DFT results

AsIn2P [Cm, monoclinic], Sn substitutional on In (SnIn) (site 6 of 6), 16.7% Sn-doped; DFT-PBE; lattice constant a: 22.45 Å; lattice constant b: 4.348 Å; lattice constant c: 7.488 Å; mean distance from the doped site to its 4 nearest neighbours: 2.672 Å; change in volume per atom: 2.535 %